Computed values

1. LaAu4(001) in I4/mmm, slab thickness = 9.7 Å: DFT-PBEsol electron work function 3.9 eV
2. Sc2SnN, thin (11-20)-oriented layer, slab thickness of about 10 Å, indexed in the ordered cell, Sc atoms nearest the surface replaced with Al: HSEsol electron work function 4.3 eV